{"compound": "O_i in low-density a-InGaZnO4 (ρ = 4.75 g/cm³)", "system": "at a site where it rests at charge 0 as a peroxide ion, with O bonded to Ga at 1.90 Å, In at 2.28 Å, and O bonded to Zn at 2.15 Å, In at 2.25 Å, In at 2.26 Å", "method": "HSE06", "remark": "a learned potential made the glass; not checked against measurements, and a related check on crystals missed; one site in one model; includes a lasting rearrangement of the glass", "transition level above valence band (0/-2) [eV]": 1.28}
{"compound": "C-doped GaP (F-43m, 6.25% of P sites substituted, 1.5×10²¹ cm⁻³)", "system": "non-SOC calculation, ordered array of neutral impurities, host at its undoped r2SCAN lattice constants", "method": "r2SCAN", "remark": "the same calculation in HSE06 missed its lab check", "optical effective mass of the holes [m_e]": 0.501, "unscreened plasma energy [eV]": 2.06}